V7Rh (space group Im-3m, cubic) | GGA-PBEsol | softest optical mode frequency at q = 0 (negative if unstable): 159.8 cm-1 | electron-phonon coupling strength λ: 0.718 | 300 K electron mean free path: 3.632 nm
CdHg3Se3Te (space group R3m, rhombohedral) | vdW-DF2 (remark: without LO-TO splitting) | maximum zone-center phonon frequency (no LO-TO splitting): 156 cm-1
1T-vanadium diselenide | r²SCAN+D3(BJ) | a-axis lattice constant: 3.401 Å | lattice constant c: 6.081 Å | crystallographic density Dx: 5.694 g cm⁻³ | avg. NN distance rNN: 2.489 Å | shortest V–neighbor distance in the first coordination shell: 2.489 Å | longest V–neighbour distance in the first coordination sphere: 2.489 Å [measured: a = 3.353, c = 6.101 Å (CdI2 type)]
Sr2CoPdN (space group P4/mmm, tetragonal) | HSE | D(E) averaged from about 0.4 eV below to about 0.4 eV above EF: 0.303 states/eV per atom
WNi3 (space group P63/mmc) | optPBE-vdW | enthalpy of formation: -0.04 eV atom⁻¹
Ga3Al2AsBi4 (space group Imm2, orthorhombic) | PET-OMat-S (machine-learned potential) | softest optical mode frequency at q = 0 (negative if unstable): 30.86 cm-1
Mg2HgO3 (space group C2/c, monoclinic) | PET-OMat-S+D3(BJ) (machine-learned potential) | polycrystalline shear modulus in the Voigt-Reuss-Hill approximation: 57.26 GPa | isotropic Young's modulus in the Voigt–Reuss–Hill (VRH) scheme: 150.6 GPa | Poisson's ratio from the Hill-averaged bulk and shear moduli: 0.315 | aggregate compressional wave velocity VP: 5.390 km/s | transverse wave speed cT in a polycrystalline solid: 2.801 km/s | Debye temperature (elastic): 416.2 K
IrF3 (iridium trifluoride) (space group R-3c, rhombohedral) | GGA-PBEsol | c44: 54.27 GPa | Poisson's ratio from the Hill-averaged bulk and shear moduli: 0.302 | aggregate compressional wave velocity VP: 3.467 km/s | transverse wave speed cT in a polycrystalline solid: 1.847 km/s | Debye temperature (elastic): 267.5 K